DFT results

Compound, Symmetry, Case, Method, Remark, Result
MgZn4Se2Te3, "R3m, no. 160", -, SevenNet-0 (machine-learned potential), -, volume 28.0 Å³/atom
Zr2Mo3WO16, P1, +1% biaxial strain in the (001) plane, DFT-HSE06, -, calculated band gap 4.41 eV
LiSn2Cl5 (lithium tin chloride), "P1, no. 1", +2% (001) biaxial strain, DFT-HSE06, -, calculated band gap 3.25 eV
KAu2P (potassium gold phosphide), "I-42d, no. 122", +0.75% (001) biaxial strain, DFT-r2SCAN, -, calculated smallest direct gap 1.211 eV
Cu4PtAl5, P4/mmm, -, EAM (force field), -, lowest optical phonon at the zone centre (negative if imaginary) 54.02 cm⁻¹
GaBN2, "R3m, no. 160", -, SCAN, -, volume 8.6 Å³/atom
Sn6Ge5Si, P3m1, -1.6% biaxial strain in the (0001) plane, DFT-HSE06, -, calculated band gap 0.00 eV
C6H18AlCl3N2, Pnma, -, optB88-vdW, doubtful, hole mass (harmonic mean over directions) 3.128 m_e
intermetallic MoAu3, "R-3m, no. 166", -, DFT-r2SCAN, -, mean Fermi velocity 5.440 10⁵ m/s; shear modulus (Hill average) 23.11 GPa; Young's modulus (Hill average) 66.47 GPa; elastic constant C11 223.3 GPa; elastic constant C12 197.5 GPa; elastic constant C13 132.3 GPa
intermetallic Al3Mo2Cu, "P4/mmm, no. 123", constrained to the Ti3Mo2Cu lattice, HISS, doubtful, elastic constant C11 181.5 GPa; elastic constant C12 73.47 GPa; elastic constant C13 90.25 GPa
Ag2Al2SeS3, "C2/m, no. 12", -, DFT-HSE06, -, calculated band gap 3.31 eV
Ge3Si3C4, Imm2, +0.75% shear strain between [010] and [100], PET-OMat-S (machine-learned potential), -, energy relative to the unstrained cell 0.196 meV/atom; shear stress 0.579 GPa